{"compound": "atomic F adlayer on the Si/Ti-terminated Ti5Si3(0001) surface", "system": "fluorine coverage 4.2 nm⁻²", "method": "rev-vdW-DF2", "remark": "this method missed its lab check on pure metals", "mean adsorption energy per F atom (F taken from gaseous HF minus ½ H2, negative if exothermic) [eV]": -2.12}
{"compound": "layer of F adatoms on Si-terminated Mo3Si(110)", "system": "fluorine coverage 4.4 nm⁻²", "method": "r2SCAN+rVV10 on rescaled rev-vdW-DF2 geometries", "remark": "the same calculation in rev-vdW-DF2 missed its lab check on pure metals", "mean adsorption energy per F atom (F taken from gaseous HF minus ½ H2, negative if exothermic) [eV]": -1.21}